Simulation summary

1. amorphous SiO2 with 4.1 OH per nm², C atom (bonded to 3 H and C; C-C 1.52 Å; one of 2 alike) of intact adsorbed Hf(NEtMe)4, coverage 0.69 per nm²: HSE06 ΔSCF on r²SCAN+rVV10 geometries (remark: not checked against measurements; one small patch, and a learned potential made the glass; the surface is metastable, as it has a lower form; at best metastable, as a reacted form is lower) ΔBE(C 1s) vs. C bonded to 3 H and 1 C in Hf(NEtMe)4(g) -0.29 eV